Crystal, Symmetry, System, Method, Remark, Result
sinoite (disilicon dinitride oxide), -, "Sc atom occupying a Si lattice site, most favourable atomic arrangement for each defect charge", r2SCAN, the supercell may bias an open shell's anisotropy; not checked against measurements, "sensitivity of the defect formation energy to biaxial tensile strain in the (001) plane, charge state +1, electron chemical potential at the VBM -174 meV/%; slope of defect formation energy vs. tensile strain, uniaxial stress along [100], charge +1, Fermi level at the valence band edge -116 meV/%"
magnesium oxide (MgO), -, "Sc atom occupying a Mg lattice site neighboring a Ga atom occupying a Mg lattice site, most favourable atomic arrangement for each defect charge", HSE06, the supercell may bias an open shell's anisotropy; not checked against measurements, "biaxial strain coefficient of the defect formation energy ((001) plane, tensile positive), lowest value over all orientations, charge state -1, Fermi energy at the valence-band edge -287 meV/%; largest (most positive) strain derivative of the formation energy among defect orientations, (001) biaxial tension, charge state -1, Fermi level at the valence band maximum -247 meV/%; strain derivative of the defect formation energy for uniaxial stress along [110] (tensile strain positive), charge state -1, EF at the VBM, minimum over defect orientations -159 meV/%; strain coefficient of the formation energy (tension positive) for uniaxial loading along [110] with free lateral relaxation, most positive over orientations, charge -1, Fermi level at EV -77 meV/%"
α-Al2O3, R-3c, "C on O's site next to Mg on Al's site, in its lowest form at each charge", r2SCAN, the supercell may bias an open shell's anisotropy; not checked against measurements, "sensitivity of the defect formation energy to biaxial tensile strain in the (001) plane, charge state -1, electron chemical potential at the VBM -311 meV/%; strain derivative of the defect formation energy for uniaxial stress along [100] (tensile strain positive), charge state -1, EF at the VBM, minimum over defect orientations -139 meV/%; strain coefficient of the formation energy (tension positive) for uniaxial loading along [100] with free lateral relaxation, most positive over orientations, charge -1, Fermi level at EV -82 meV/%"
monoclinic hafnia, "P2_1/c, monoclinic", "Y atom occupying a Hf lattice site neighboring a W atom occupying a Hf lattice site, most favourable atomic arrangement for each defect charge", DD-r2SCAN, the supercell may bias an open shell's anisotropy; not checked against measurements, "slope of the defect formation energy versus biaxial strain in the (001) plane (tensile positive) for charge state 0 -35 meV/%; slope of defect formation energy vs. axial tensile strain, uniaxial stress in the [100] direction, q = 0 -16 meV/%"
alpha-quartz SiO2, P3221, "Hf on Si's site next to N on O's site, in its lowest form at each charge", HSE06, the supercell may bias an open shell's anisotropy; not checked against measurements, "sensitivity of the defect formation energy to biaxial tensile strain in the (001) plane, charge state +1, electron chemical potential at the VBM -43 meV/%; strain derivative of the defect formation energy for uniaxial stress along [100] (tensile strain positive), charge state +1, EF at the VBM, minimum over defect orientations -102 meV/%; strain coefficient of the formation energy (tension positive) for uniaxial loading along [100] with free lateral relaxation, most positive over orientations, charge +1, Fermi level at EV 73 meV/%"
β-Ga2O3, C2/m, "Ti on Ga's site next to a vacancy of Ga, in its lowest form at each charge", DD-r2SCAN, the supercell may bias an open shell's anisotropy; not checked against measurements, "slope of the defect formation energy versus biaxial strain in the (001) plane (tensile positive) for charge state 0 158 meV/%; slope of defect formation energy vs. axial tensile strain, uniaxial stress in the [100] direction, q = 0 7 meV/%"